Calculated properties

* Si2ON2 [Cmc21], In on Si's site: HSE distance from the In atom to its nearest neighbour, O (charge +1) 1.92 Å, displacement of the In atom from the lattice site (charge +1) 0.33 Å, distance from the In atom to its nearest neighbour, O (charge 0) 1.94 Å, displacement of the In atom from the lattice site (charge 0) 0.35 Å, distance from the In atom to its nearest neighbour, O (charge -1) 1.97 Å, displacement of the In atom from the lattice site (charge -1) 0.20 Å
* tetragonal perovskite O<sub>3</sub>PbTi, In<sub>Pb</sub> center: r²SCAN distance from the In atom to its nearest neighbour, O (charge +1) 2.31 Å, displacement of the In atom from the lattice site (charge +1) 0.20 Å
* zircon-type HfO<sub>4</sub>Si, In<sub>Si</sub> center: HSE (remark: this charge state isn't settled) distance from the In atom to its nearest neighbour, O (charge -3) 2.08 Å, displacement of the In atom from the lattice site (charge -3) 0.67 Å
* rhombohedral ordered PbZr<sub>0.5</sub>Ti<sub>0.5</sub>O<sub>3</sub> [R3m], In<sub>Ti</sub> center: DD-RSH-CAM (remark: this charge state isn't settled) distance from the In atom to its nearest neighbour, O (charge 0) 2.09 Å, displacement of the In atom from the lattice site (charge 0) 0.05 Å, distance from the In atom to its nearest neighbour, O (charge -1) 2.08 Å, displacement of the In atom from the lattice site (charge -1) 0.05 Å
* monoclinic ordered Hf<sub>0.5</sub>Zr<sub>0.5</sub>O<sub>2</sub> [P2<sub>1</sub>], In<sub>Zr</sub> center, an ordered alloy: r²SCAN distance from the In atom to its nearest neighbour, O (charge +1) 2.07 Å, displacement of the In atom from the lattice site (charge +1) 0.14 Å, distance from the In atom to its nearest neighbour, O (charge 0) 2.08 Å, displacement of the In atom from the lattice site (charge 0) 0.08 Å, distance from the In atom to its nearest neighbour, O (charge -1) 2.09 Å, displacement of the In atom from the lattice site (charge -1) 0.05 Å
* cubic SrTiO3 [Pm-3m], In on Sr's site: HSE distance from the In atom to its nearest neighbour, O (charge +1) 2.26 Å, displacement of the In atom from the lattice site (charge +1) 0.46 Å, distance from the In atom to its nearest neighbour, O (charge -1) 2.80 Å, displacement of the In atom from the lattice site (charge -1) 0.01 Å